Simulation summary

## SrZnAl3 [I4mm]
r²SCAN results
orbital-resolved DOS at E_F for Sr 4d (eV⁻¹ per Sr atom): 0.32
orbital-resolved DOS at E_F for Zn 3d (eV⁻¹ per Zn atom): 0.008
orbital-resolved DOS at E_F for Al 3p (eV⁻¹ per Al atom): 0.22

## Cd2PdNd [Cmcm, no. 63]
r²SCAN results
orbital-resolved DOS at E_F for Nd 5d (eV⁻¹ per Nd atom): 0.85
orbital-resolved DOS at E_F for Pd 4d (eV⁻¹ per Pd atom): 0.12
orbital-resolved DOS at E_F for Cd 4d (eV⁻¹ per Cd atom): 0.008